First-principles data

Calculations on orthorhombic NdGeSi in Imma with r²SCAN yield an atomic volume of 21.9 Å³/atom.
Calculations on La4P2Cl3 in P-3m1 with r²SCAN+rVV10 yield an atomic volume of 27.8 Å³/atom.